Task: estimate the DFT (PBE) result for InAlNSb in R3m.
Answer: bulk modulus B_0 61 GPa